We ran MACE-MPA-0 (machine-learned potential) on orthorhombic MoPAs [Cmc21] (-0.75% biaxial strain in the (001) plane) and found that its energy relative to the unstrained cell is 1.458 meV/atom and its mean in-plane stress, positive in tension is -2.024 GPa.

We ran DFT-PBEsol on trigonal Ga2Ir2YMg [P-3m1] and found that its volume is 17.2 Å³/atom.

When cubic AlPt3 (-0.75% uniaxial strain along [111]) is calculated with DFT-HSE06, the volume is 14.6 Å³/atom.

When BaPbLu4O8 [Amm2] (-3% biaxial strain in the (001) plane) is calculated with DFT-r2SCAN, the energy relative to the unstrained cell is 19.65 meV/atom and the mean in-plane stress, positive in tension is -7.356 GPa.

When tetragonal magnesium boron nitride [P4/mmm] is calculated with HISS, the lowest optical phonon at the zone centre (negative if imaginary) is 157.7 cm⁻¹.

When tetragonal ordered Ba0.5Sr0.5CaSi0.75Ge0.25 [I4mm] is calculated with DFT-HSE06, the calculated band gap is 0.73 eV.

We ran HSEsol+SOC on orthorhombic AuKCsAs [Ama2] and found that its transverse speed of sound in a polycrystal is 1.107 km/s and its elastic Debye temperature is 116.0 K.

When tetragonal ordered Ti0.5Zr0.5WSi [I4mm] is calculated with DFT-r2SCAN, the density is 9.431 g/cm³, the mean distance to the nearest neighbour is 2.666 Å, the lattice constant a is 3.761 Å, the lattice constant c is 14.01 Å and the mean distance from the W site to its 8 nearest neighbours is 2.659 Å.

We ran optB88-vdW on LaPtGa2Al [Imm2] (remark: doubtful: it includes the strain energy of another functional's geometry) and found that its energy of formation is -0.86 eV/atom.

We ran PET-OMat-S (machine-learned potential) on orthorhombic ordered Ba0.5Ca0.5Mo2O4 [Amm2] (+3.6% uniaxial strain along [001]) (remark: doubtful: it relaxed to a cell whose proportions differ from the given one's by over 8%) and found that its energy relative to the unstrained cell is 7.946 meV/atom and its uniaxial stress, positive in tension is 5.293 GPa.

When cubic ZnPtRhMn [F-43m] is calculated with DFT-HSE06, the lowest optical phonon at the zone centre (negative if imaginary) is 152.8 cm⁻¹.

We ran DFT-r2SCAN on hexagonal ZnTi6As2 [P-62m] and found that its volume is 16.0 Å³/atom.

We ran AM05 on tetragonal Au2HfCa [P4/mmm] and found that its volume is 21.0 Å³/atom.

When tetragonal Zn4Au2Pt3Rh3 [I4/mmm] (-2.4% uniaxial strain along [001], other dimensions held) is calculated with DFT-r2SCAN, the density of states within about 0.4 eV of the Fermi level is 0.618 states/eV per atom, the energy relative to the unstrained cell is 6.167 meV/atom and the uniaxial stress, positive in tension is -5.829 GPa.

We ran DFT-r2SCAN on Ga4P3As [P-43m] and found that its calculated band gap is 1.57 eV. In experiments on GaP0.75As0.25 (alloy, F-43m), the band gap is 2.12 eV (300 K, indirect, single-crystal epitaxial film, optical measurement).

When TiNiCo5 [P4/mmm] (on the lattice of TiNiPt5) is calculated with PBEsol+DMFT, the largest lasting moment of a d shell in the paramagnet is 1.522 μB, the largest instantaneous moment of a d shell is 1.844 μB and the mass enhancement of the quasiparticles is 7.168.